orthorhombic KSrVO4 in Pnma ((100)-plane biaxial strain: +1.5%) was studied in PET-OMAD-S (machine-learned potential), where its E_strained − E_unstrained equals 2.303 meV atom⁻¹ and its average in-plane stress (σxx + σyy)/2 (tensile > 0) equals 1.549 GPa.
rhombohedral ordered SnS1.25Se0.75 in R3m (under uniaxial strain of -2.25% in the [1-100] direction, other dimensions fixed) was studied in DFT-PBEsol, where its E_strained − E_unstrained equals 3.307 meV atom⁻¹ and its σ_uniaxial (tensile > 0) equals -1.907 GPa.
Within PET-OMAD-S (machine-learned potential), zinc-blende BeSe (uniaxially strained by -2% along [110]) is found to have an E_strained − E_unstrained of 3.004 meV atom⁻¹ and a σ_uniaxial (tensile > 0) of -2.832 GPa.
PdHg2Zn in Pmm2 (-1.5% biaxial strain in the (001) plane) was studied in optB88-vdW (remark: doubtful), where its E_strained − E_unstrained equals 2.060 meV atom⁻¹.